Formula & Space group & Case & Theory & Remark & ²⁹Si isotropic hf coupling (Axx + Ayy + Azz)/3 [MHz] & Anisotropic HF interaction constant b for ²⁹Si (defined by A∥ = a + 2b) [MHz] \\
\hline
diamond cubic silicon & #227 & scandium interstitial, charge +1, spin 1, about C3v symmetry, nucleus: Si with 4 Si at 2.32 to 2.49 Å and 1 Sc at 2.51 Å, 2.51 Å from the atom with the most spin, mean of 3 alike & r2SCAN on HSE06 geometries & the ground state is unsure; the isotropic part lacks core polarization & -22.2 & -2.01 \\
4H-silicon carbide & - & complex formed by arsenic replacing silicon and nitrogen replacing carbon, 4H polytype, charge +1, spin 1/2, on the hexagonal site of C and the quasi-cubic site of Si, about Cs symmetry, nucleus: Si with 4 C at 1.88 Å, 3.03 Å from the atom with the most spin & HSE & the isotropic part lacks core polarization & -18.8 & -1.90 \\